Calculated properties

* (101) face of alpha-cristobalite SiO2 carrying 4.9 hydroxyls per square nanometre as single silanols, Cl atom (in Cl2HMoOS; bonded to Mo; one of 2 alike) of the adsorbed product of the step O-MoOCl3* + H2S → O-MoOCl2(SH)* + HCl (earlier: MoOCl4 binds at O-H and loses Cl as HCl), coverage 0.61 × 10¹⁴ cm⁻²: PBEsol ΔSCF on r²SCAN+rVV10 geometries (remark: its lab check passed, but had no case like this; the product may have lower forms) chlorine 2p3/2 ionisation energy referred to the adsorbate-free surface's vacuum level after calibration against a single measured line 205.10 eV
* Si(100)(2×1) with 0.5 ML NH2 and 0.5 ML H paired on each dimer, with NH2 confined to one side of the row, Cl atom (bonded to Si; Cl-Si 2.18 Å) of intact adsorbed SiH2Cl2, coverage 0.85 × 10¹⁴ cm⁻²: r²SCAN ΔSCF on r²SCAN+rVV10 geometries (remark: its lab check passed, but had no case like this; at best metastable, as a reacted form is lower) chlorine 2p3/2 ionisation energy referred to the adsorbate-free surface's vacuum level after calibration against a single measured line 202.73 eV